Simulation summary

compound  symmetry  functional  Re εr at 633 nm wavelength  ε2 at 633 nm
Sr3Zn2Si3 (strontium zinc silicide)  Cmcm  r²SCAN  6.7  14